DFT results

Q: What does r²SCAN give for RbBaAlF6 (space group No. 163)?
A: The electron band mass is 0.58 m0.

Task: estimate the r²SCAN+rVV10 result for Sr3O2Cl2 (space group C2/m).
Answer: electron band mass 0.44 m0

Q: What does r²SCAN give for Ba3(CO3)Cl4 (space group No. 62)?
A: The electron band mass is 1.30 m0.

Task: estimate the r²SCAN+rVV10 result for C23H16S (space group No. 2).
Answer: electron band mass 5.60 m0

Q: What does r²SCAN give for Na2HfSi4O11 (space group C2/c)?
A: The electron band mass is 0.53 m0.

Q: What does r²SCAN give for AmCl3 (space group P63/m)?
A: The electron band mass is 39.00 m0.

Task: estimate the r²SCAN+rVV10 result for RbInO (space group No. 12).
Answer: electron band mass 0.44 m0

Task: estimate the r²SCAN result for TlAg6F12 (space group No. 148).
Answer: electron band mass 7.20 m0